Computed values

clean W(110), HfCl4 adsorbed on a full inhibitor layer of bis(dimethylamino)dimethylsilane (bound by SiMe2(NMe2)2 → SiC4H12N* + C2H6N*; 1.3 per nm²), less one molecule per cell,, cell footprint 1.48 nm²; r2SCAN+rVV10 (remark: not checked against measurements); molecular adsorption energy (negative if bound) -2.94 eV